Computed values

Within HSE06+D3(BJ), C2I4O2Pt2 in C2/c, monoclinic (under 2 GPa pressure) (remark: doubtful) is found to have an electron band mass of 1.08 m_e.
Within DFT-PBEsol, monoclinic double perovskite NbO6Sr2Y (under 8 GPa pressure) is found to have an electron band mass of 0.80 m_e.
Within r2SCAN+SOC, fergusonite LuNbO4 in C2/c, monoclinic is found to have an electron band mass of 1.80 m_e.
Within DFT-r2SCAN, SrBa2Te3 in P-3m1 is found to have an electron band mass of 0.38 m_e.
CdPb2S2Se in Imm2, orthorhombic ([001]–[100] shear strain: +0.75%) was studied in DFT-HSE06, where its electron band mass equals 0.19 m_e.
Within GLLB-SC, CaF2 in Fm-3m, cubic (+3% biaxial strain in (110), no Poisson relaxation) is found to have an electron band mass of 0.62 m_e.
Mg3N4SiSr in Cm, monoclinic was studied in DFT-PBEsol, where its electron band mass equals 0.30 m_e.
Mg2Zn3S5 in Imm2 (-0.5% uniaxial strain along [010]) was studied in DFT-r2SCAN, where its electron band mass equals 0.23 m_e.
CaSbS3 in R-3 was studied in DFT (LDA), where its electron band mass equals 0.84 m_e.
Hf2N2O in C2/m, monoclinic (under biaxial strain of +1% in the (001) plane) was studied in DFT-r2SCAN, where its electron band mass equals 1.28 m_e.
C3H6S in P2_1/c, monoclinic (under 1.5 GPa pressure) was studied in rVV10 (remark: doubtful), where its electron band mass equals 2.66 m_e.
Within DFT-HSE06, GeO5Sc2 in C2/c, monoclinic is found to have an electron band mass of 0.68 m_e.